Calculated properties

| compound | system | method | remark | result |
|---|---|---|---|---|
| amorphous InGaZnO4 with a low mass density of 4.75 g cm⁻³ | O atom (neighbours Ga at 1.88 Å (which has 4 O), Ga at 1.91 Å (4 O), In at 2.29 Å (5 O); 2.28 Å from the defect) at an O vacancy (charge +2; the missing O was bonded to 2 In and 1 Ga; nearest metals In at 1.9 Å, In at 2.5 Å, Ga at 2.7 Å, Ga at 3.4 Å and In at 3.8 Å) | DFT (r2SCAN) | such values missed their lab check; a learned potential made the glass | NQCC C_Q for ¹⁷O 6.73 MHz; η (EFG) 0.55 |
| amorphous oxide with a metal composition of In:Ga:Zn = 4:2:3 | O atom (bonded to 3 In and 1 Zn; 3.16 Å from the defect) at an O vacancy holding one H (charge +1; as H on metal; the missing O was bonded to 3 In; nearest metals In at 2.0 Å, In at 2.2 Å, In at 2.2 Å, Ga at 3.0 Å and Zn at 3.1 Å) | HSE06 on r2SCAN geometries | such values missed their lab check; a learned potential made the glass | NQCC C_Q for ¹⁷O -4.00 MHz |
| amorphous In-Ga oxide (In:Ga = 2:1) | O atom (bonded to 2 In and 2 Ga; 2.58 Å from the defect) at an O vacancy holding two H (charge +2; as one H on metal and a hydroxyl; the missing O was bonded to 3 In and 1 Ga; nearest metals In at 2.1 Å, Ga at 2.1 Å, In at 2.4 Å, In at 2.6 Å and In at 3.3 Å) | LAK on r2SCAN geometries | such values missed their lab check; a learned potential made the glass | NQCC C_Q for ¹⁷O -3.17 MHz |
| amorphous oxide with a metal composition of In:Ga:Zn = 4:1:1 | O atom (bonded to 3 In and 1 Zn; 3.45 Å from the defect) at interstitial H (charge +1; as a hydroxyl; nearest metals Zn at 2.2 Å, Zn at 2.3 Å, In at 2.7 Å, In at 2.7 Å and In at 2.8 Å) | DFT (r2SCAN) | such values missed their lab check; a learned potential made the glass; includes a lasting rearrangement of the glass | NQCC C_Q for ¹⁷O 1.86 MHz; η (EFG) 0.69 |
| amorphous oxide of In and Zn in the atomic ratio 2:1 | O atom (bonded to 2 In and 1 Zn; 3.46 Å from the defect) at interstitial H (charge -1; as a hydroxyl; nearest metals In at 2.3 Å, Zn at 2.3 Å, In at 2.4 Å, In at 2.5 Å and In at 2.9 Å) | HSE06 on r2SCAN geometries | such values missed their lab check; a learned potential made the glass; it may ionize in a larger cell; metals trap two of the electrons, and in HSE06 such forms are almost never as stable as charge +1; includes a lasting rearrangement of the glass | NQCC C_Q for ¹⁷O 2.83 MHz |
| amorphous In-Zn oxide (In:Zn = 1:3) | O atom (bonded to 4 Zn; 3.73 Å from the defect) at interstitial H (charge -1; as a hydroxyl; nearest metals Zn at 2.3 Å, Zn at 2.5 Å, Zn at 2.6 Å, In at 2.7 Å and Zn at 3.0 Å) | HSE06 on r2SCAN geometries | such values missed their lab check; a learned potential made the glass; it may ionize in a larger cell; metals trap two of the electrons, and in HSE06 such forms are almost never as stable as charge +1 | NQCC C_Q for ¹⁷O -1.74 MHz |
| amorphous In-Ga-Zn oxide (In:Ga:Zn = 3:1:2) | O atom (bonded to 4 In at 2.09 to 2.54 Å), defect-free, quenched sample 7 | HSE06 on r2SCAN geometries | such values missed their lab check; a learned potential made the glass; the sign means little, as η is near 1 | NQCC C_Q for ¹⁷O -3.06 MHz |
| amorphous oxide with a metal composition of In:Ga:Zn = 10:1:1 | O atom (bonded to 2 In and 1 Ga; 2.87 Å from the defect) at interstitial H (charge -1; as H on metal; nearest metals In at 1.8 Å, In at 2.0 Å, Ga at 3.2 Å, In at 3.3 Å and Zn at 3.5 Å) | LAK on r2SCAN geometries | such values missed their lab check; a learned potential made the glass; usually not the lowest form at this charge | NQCC C_Q for ¹⁷O 3.61 MHz |
| amorphous Ga2O3 | O atom (bonded to 3 Ga; 3.36 Å from the defect) at interstitial H (charge -1; as a hydroxyl; nearest metals Ga at 2.3 Å, Ga at 2.5 Å, Ga at 2.6 Å, Ga at 2.9 Å and Ga at 3.2 Å) | HSE06 on r2SCAN geometries | such values missed their lab check; a learned potential made the glass; metals trap two of the electrons, and in HSE06 such forms are almost never as stable as charge +1; includes a lasting rearrangement of the glass | NQCC C_Q for ¹⁷O 5.88 MHz |
| amorphous oxide with a metal composition of In:Ga:Zn = 2:1:3 | O atom (bonded to 1 In, 1 Ga and 1 Zn at 1.86 to 2.22 Å), quenched structure 2, no defects | LAK on r2SCAN geometries | such values missed their lab check; a learned potential made the glass | NQCC C_Q for ¹⁷O 4.18 MHz |
| amorphous oxide with a metal composition of In:Ga:Zn = 1:1:4 | O atom (bonded to 2 In and 2 Zn; 3.09 Å from the defect) at interstitial H (charge -1; as H on metal; nearest metals In at 1.8 Å, Ga at 2.4 Å, Zn at 2.6 Å, Zn at 2.7 Å and Ga at 3.3 Å) | HSE06 on r2SCAN geometries | such values missed their lab check; a learned potential made the glass; usually not the lowest form at this charge | NQCC C_Q for ¹⁷O -2.21 MHz |
| amorphous oxide of In and Zn in the atomic ratio 1:1 | O atom (bonded to 2 In and 2 Zn at 1.98 to 2.38 Å), quenched structure 3, no defects | HSE06 on r2SCAN geometries | such values missed their lab check; a learned potential made the glass | NQCC C_Q for ¹⁷O 1.68 MHz |
| amorphous In-Ga-Zn oxide (In:Ga:Zn = 2:1:1) | O atom (bonded to 2 In and 1 Ga; 2.73 Å from the defect) at interstitial H (charge +1; as a hydroxyl; nearest metals Ga at 2.4 Å, In at 2.5 Å, Zn at 2.6 Å, In at 2.6 Å and Zn at 3.0 Å) | LAK on r2SCAN geometries | such values missed their lab check; a learned potential made the glass | NQCC C_Q for ¹⁷O 3.72 MHz |
| amorphous oxide of In and Ga in the atomic ratio 1:2 | O atom (bonded to 1 In and 3 Ga; 2.34 Å from the defect) at an O vacancy holding one H (charge +1; as H on metal; the missing O was bonded to 1 In and 3 Ga; nearest metals Ga at 2.1 Å, Ga at 2.1 Å, In at 2.2 Å, Ga at 2.4 Å and Ga at 3.2 Å) | DFT (r2SCAN) | such values missed their lab check; a learned potential made the glass | NQCC C_Q for ¹⁷O 3.06 MHz; η (EFG) 0.20 |
| amorphous oxide with a metal composition of In:Ga:Zn = 3:1:1 | O atom (bonded to 2 In and 1 Ga; to 2 In and 2 Ga without the defect; 3.57 Å from the defect) at interstitial H (charge +1; as a hydroxyl; nearest metals In at 2.5 Å, In at 2.8 Å, In at 2.9 Å, In at 3.1 Å and In at 3.1 Å) | HSE06 on r2SCAN geometries | such values missed their lab check; a learned potential made the glass | NQCC C_Q for ¹⁷O 4.87 MHz |
| amorphous oxide with a metal composition of In:Ga:Zn = 1:2:1 | O atom (bonded to 2 In and 1 Ga; 3.29 Å from the defect) at interstitial H (charge -1; as H on metal; nearest metals Zn at 1.6 Å, Ga at 1.8 Å, In at 3.1 Å, Ga at 3.2 Å and Ga at 3.2 Å) | DFT (r2SCAN) | such values missed their lab check; a learned potential made the glass; usually not the lowest form at this charge | NQCC C_Q for ¹⁷O 5.21 MHz; η (EFG) 0.54 |
| amorphous In-Ga-Zn oxide (In:Ga:Zn = 1:1:2) | O atom (bonded to 4 Zn; 2.18 Å from the defect) at an O vacancy (charge 0; the missing O was bonded to 1 In, 1 Ga and 2 Zn; nearest metals Zn at 1.6 Å, In at 1.9 Å, Zn at 2.3 Å, Ga at 2.5 Å and Zn at 3.2 Å) | HSE06 on r2SCAN geometries | such values missed their lab check; a learned potential made the glass; it may ionize in a larger cell; includes a lasting rearrangement of the glass | NQCC C_Q for ¹⁷O 1.62 MHz |
| amorphous oxide of Ga and Zn in the atomic ratio 1:2 | O atom (bonded to 1 Ga and 2 Zn at 1.83 to 2.00 Å), quenched structure 2, no defects | DFT (r2SCAN) | such values missed their lab check; a learned potential made the glass | NQCC C_Q for ¹⁷O 5.16 MHz; η (EFG) 0.23 |
| amorphous oxide with a metal composition of In:Ga:Zn = 1:3:6 | O atom (bonded to 1 In, 1 Ga and 2 Zn; 3.09 Å from the defect) at an O vacancy (charge 0; the missing O was bonded to 1 Ga and 3 Zn; nearest metals Zn at 1.5 Å, Zn at 1.6 Å, Zn at 1.9 Å, Ga at 2.6 Å and Zn at 3.1 Å) | DFT (r2SCAN) | such values missed their lab check; a learned potential made the glass; includes a lasting rearrangement of the glass | NQCC C_Q for ¹⁷O -1.74 MHz; η (EFG) 0.85 |
| amorphous In-Ga-Zn oxide (In:Ga:Zn = 1:3:2) | O atom (bonded to 1 In and 2 Ga; 3.17 Å from the defect) at interstitial H (charge +1; as a hydroxyl; nearest metals Zn at 2.5 Å, In at 2.7 Å, Zn at 2.8 Å, Ga at 3.0 Å and Zn at 3.0 Å) | LAK on r2SCAN geometries | such values missed their lab check; a learned potential made the glass | NQCC C_Q for ¹⁷O 4.87 MHz |
| amorphous Ga-Zn oxide (Ga:Zn = 1:5) | O atom (bonded to 2 Ga and 1 Zn; 3.15 Å from the defect) at an O vacancy holding one H (charge -1; as H on metal; the missing O was bonded to 1 Ga and 3 Zn; nearest metals Zn at 1.4 Å, Zn at 1.9 Å, Zn at 2.0 Å, Ga at 2.3 Å and Zn at 3.3 Å) | LAK on r2SCAN geometries | such values missed their lab check; a learned potential made the glass; it may ionize in a larger cell; metals trap two of the electrons, and in HSE06 such forms are almost never as stable as charge +1 | NQCC C_Q for ¹⁷O 3.91 MHz |
| amorphous oxide with a metal composition of In:Ga:Zn = 5:1:3 | O atom (bonded to 4 In; 3.55 Å from the defect) at interstitial H (charge +1; as a hydroxyl; nearest metals Zn at 2.3 Å, In at 2.6 Å, In at 2.7 Å, In at 2.8 Å and In at 2.9 Å) | LAK on r2SCAN geometries | such values missed their lab check; a learned potential made the glass; the sign means little, as η is near 1 | NQCC C_Q for ¹⁷O 1.84 MHz |
| amorphous In-Ga-Zn oxide (In:Ga:Zn = 5:1:6) | O atom (bonded to 2 In and 1 Zn; to 2 In and 2 Zn without the defect; 3.36 Å from the defect) at an O vacancy (charge 0; the missing O was bonded to 1 In and 3 Zn; nearest metals In at 1.5 Å, Zn at 1.5 Å, Zn at 2.4 Å, Zn at 2.9 Å and In at 3.5 Å) | DFT (r2SCAN) | such values missed their lab check; a learned potential made the glass; it may ionize in a larger cell | NQCC C_Q for ¹⁷O 2.80 MHz; η (EFG) 0.07 |
| In2O3 with an amorphous structure | O atom (bonded to 3 In; 3.19 Å from the defect) at interstitial H (charge -1; as a hydroxyl; nearest metals In at 2.7 Å, In at 2.8 Å, In at 2.9 Å, In at 3.0 Å and In at 3.1 Å) | HSE06 on r2SCAN geometries | such values missed their lab check; a learned potential made the glass; it may ionize in a larger cell; metals trap two of the electrons, and in HSE06 such forms are almost never as stable as charge +1 | NQCC C_Q for ¹⁷O 3.40 MHz |